Simulation summary

Within r2SCAN on HSE06 geometries, a Ti substitutional on Si neighboring a Cl substitutional on C (Ti(Si)–Cl(C)) in 4H-silicon carbide (4H polytype, charge +1, spin 1, on the quasi-cubic site of C and the quasi-cubic site of Si, about Cs symmetry, nucleus: Si with 4 C at 1.89 to 1.90 Å and 1 Si at 2.62 Å, 5.75 Å from the atom with the most spin, mean of 2 alike) (remark: the ground state is unsure; the isotropic part lacks core polarization) is found to have an isotropic ²⁹Si hyperfine coupling a of -7.04 MHz and an axial ²⁹Si hyperfine coupling b (A∥ = a + 2b) of -0.83 MHz.